Simulation summary

With ωB97X-D3(BJ), we obtain for the product complex of the gas-phase ligand exchange Ru(Me-amd)2(CO)2 + AlCl3 → Ru(Me-amd)Cl(CO)2 + Al(Me-amd)Cl2 (singlet; Me-amd: N,N'-dimethylacetamidinate) a Al-N distance (bond that the reaction forms) of 1.94 Å and a Al-N Mayer bond order (bond that the reaction forms) of 1.17.